According to DD-PBE0 on HSE06 geometries, interstitial Rh in wurtzite GaN (space group P63mc) (charge +2, spin 1/2, about Cs symmetry, nucleus: Ga with 4 N at 1.82 to 2.11 Å and 1 Rh at 2.30 Å, 2.3 Å from the atom with the most spin, mean of 2 alike) (remark: the isotropic part lacks core polarization) has an isotropic ⁶⁹Ga hyperfine coupling a of -41.0 MHz and an axial ⁶⁹Ga hyperfine coupling b (A∥ = a + 2b) of 2.53 MHz.
At the r²SCAN+rVV10 level, a single In atom adsorbed at an A-type, square-microfaceted step of Pt(111) (remark: the slab's magnetism may be an artefact) shows an energy at the step's foot relative to the terrace of -0.827 eV.
According to RPBE//rev-vdW-DF2, Si3H8(a) → SiH3SiH2(a) + SiH3(a) on Si-terminated NiSi2(111) with 5.2 adsorbed CH2CHCH2 per nm² (1.15 nm² cell) (remark: the surface itself rearranges; the layer has a lower arrangement that the search missed; the search may have missed a lower arrangement of the layer; no saddle, and the path may rise further; the reactant is unbound in this method, so this means little) has an energy of the proposed path's top above the adsorbed reactant of 3.14 eV.
According to DFT-HSE06, tin-site titanium (Ti_{Sn}) in rutile SnO2 (space group P42/mnm, #136) (net spin 1 μB at charge +1 and 0 μB at charge 0) (remark: from an extrapolated curve; such barriers missed their lab check, and real ones can be far lower) has a Marcus capture barrier (electron capture at charge +1) of 0.41 eV, a classical capture barrier from the configuration-coordinate curves (hole capture at charge 0) of 0.17 eV and a Marcus capture barrier (hole capture at charge 0) of 0.17 eV.
At the LAK on r²SCAN geometries level, a Zn atom (bonded to 5 O at 2.02 to 2.13 Å) in a-In–Ga–Zn–O with cation ratio In:Ga:Zn = 5:1:6 (defect-free, quenched sample 7) (remark: such values missed their lab check; a learned potential made the glass) shows a quadrupole coupling C_Q of ⁶⁷Zn of 23.8 MHz.
At the HSE06-D3//r²SCAN+rVV10 level, SiH3(NiPr2) adsorbed on fluorinated bixbyite In2O3(111), with 3.4 bridging F per nm² (coverage 0.56 per nm², intact) (remark: not checked against measurements; at best metastable, as a reacted form is lower in r2SCAN+rVV10; a bond of the surface opens) shows an adsorption energy (negative if bound) of -1.22 eV.
At the LAK on r²SCAN geometries level, an O atom (bonded to 2 In and 1 Ga at 1.82 to 2.35 Å) in amorphous indium gallium oxide with an atomic In:Ga ratio of 1:5 (defect-free, quenched sample 8) (remark: such values missed their lab check; a learned potential made the glass) shows a quadrupole coupling C_Q of ¹⁷O of 4.08 MHz.
According to DFT-r2SCAN, a CuInP2S6-type monolayer of CuBiP2Se6 (in a form with the mobile ion in the middle plane, moved towards the other metal, on the polar form's lattice) (remark: not checked against measurements) has an energy relative to the polar form of 56.76 meV per 10-atom cell.
At the HISS level, V_O near the Al2O3/GaAs(001) interface (Ga-terminated GaAs) (0.1 Å into the amorphous Al2O3 from interface 1, the upper cation-terminated (001) face of GaAs against Al2O3) (remark: one site in one model; shallow levels aren't counted; includes a wider rearrangement of the stack; a lower structure may be missing) shows a stable charge with the Fermi level at the VBM of GaAs of 2 e and a stable charge with the Fermi level at the CBM of GaAs of 0.00 e.
According to r²SCAN with HSE06 band edges, hafnium-site rhodium (Rh_{Hf}) in tetragonal HfO2 (remark: such peaks were too low in GaN) has an emission peak if radiative (electron capture at charge 0) of 2.82 eV.
At the r²SCAN with half a core hole level, an O atom (neighbours Ga at 1.79 Å (which has 4 O), Ga at 1.84 Å (4 O)) in amorphous Ga2O3 (defect-free, quenched sample 6, 1 eV broadening, energy scale calibrated to ZnO's measured peak) (remark: not checked against measurements; a learned potential made the glass) shows a peak cross-section of the O K-edge absorption (1st of 3 peaks) of 1.05 Mb, a peak cross-section of the O K-edge absorption (2nd of 3 peaks) of 0.93 Mb and a peak cross-section of the O K-edge absorption (3rd of 3 peaks) of 0.85 Mb.
According to r²SCAN molecular dynamics, the recoil ejection of Cl from the surface of Si(100)-(2×1), with one H on each dimer atom, then modified (added HCl: 5.1 per nm²) (kick along the outward normal to the Cl atom, which has 1 Cl-Si bond to the surface and is outermost, 1.18 nm² cell at 0 K, one trajectory after a recoil of 4.585 eV) has an angle of its flight from the normal (as the Cl3Si comes clear) of 54 degrees, a kinetic energy of its lateral motion (as the Cl3Si comes clear) of 0.13 eV, a kinetic energy of its rotation and vibration (as the Cl3Si comes clear) of 0.91 eV, a kinetic energy of the slab (as the Cl3Si comes clear) of 0.26 eV and a largest displacement in the slab (as the Cl3Si comes clear) of 1.43 Å.